Computed values

AgCuZn2 (space group R-3m), (11-20) surface, 6.9 Å film
functional: SOGGA
remark: doubtful
DOS within ~0.2 eV of EF: 0.405 states/eV per atom

(110) OsAl surface (space group Pm-3m), 12.7 Å film
functional: DFT-LDA
DOS within ~0.2 eV of EF: 0.859 states/eV per atom

Ti3Ir (space group Immm), (010) surface, 6.6 Å film
functional: r2SCAN meta-GGA
DOS within ~0.2 eV of EF: 1.437 states/eV per atom

(11-20) Fe3Co2Ni2 surface (space group R3m), 6.2 Å film
functional: DFT (PBEsol)
DOS within ~0.2 eV of EF: 1.116 states/eV per atom
electron spin polarization in an energy window around EF: -73.38 %
maximum atom-resolved spin moment: 2.966 μ_B

(100) scandium digermanide surface (space group Cmcm), 3.9 Å film
functional: optB86b-vdW
DOS within ~0.2 eV of EF: 0.933 states/eV per atom

USi (space group Pnma)
functional: DFT-LDA
DOS within ~0.2 eV of EF: 2.259 states/eV per atom
electron spin polarization in an energy window around EF: 23.72 %
maximum atom-resolved spin moment: 0.875 μ_B

Sc3AsTe (space group P2_1/m)
functional: r2SCAN+rVV10
DOS within ~0.2 eV of EF: 0.742 states/eV per atom

Sc3GeN (space group P4/mbm)
functional: N12
DOS within ~0.2 eV of EF: 0.867 states/eV per atom

BaPdAgZn (space group R3m), (11-20) surface, 11.2 Å film
functional: HSE06 hybrid DFT
DOS within ~0.2 eV of EF: 0.398 states/eV per atom

TaV2Si6 (space group C222)
functional: r2SCAN+SOC
DOS within ~0.2 eV of EF: 0.450 states/eV per atom

(0001) Ag5Al2 surface (space group R-3m), 15.8 Å film
functional: r2SCAN+D3(BJ)-ATM
DOS within ~0.2 eV of EF: 0.266 states/eV per atom

(11-20) Ti3WAl2C2 surface (space group P3m1), 7.5 Å film
functional: MS-B86bl
DOS within ~0.2 eV of EF: 0.548 states/eV per atom

(001) TaVB3 surface (space group Cmcm), 9.1 Å film
functional: DFT (PBEsol)
DOS within ~0.2 eV of EF: 0.315 states/eV per atom

dizirconium carbide (space group R-3m)
functional: DFT (PBEsol)
DOS within ~0.2 eV of EF: 0.507 states/eV per atom
average vF: 3.961 10⁵ m/s

(101) SrCo2Sb2 surface (space group I4/mmm), 4.0 Å film
functional: HISS
DOS within ~0.2 eV of EF: 0.227 states/eV per atom
electron spin polarization in an energy window around EF: -0.70 %
maximum atom-resolved spin moment: 1.950 μ_B

(100) Pt8Sn surface (space group I4/mmm), 8.4 Å film
functional: DFT (PBEsol)
remark: doubtful
DOS within ~0.2 eV of EF: 1.218 states/eV per atom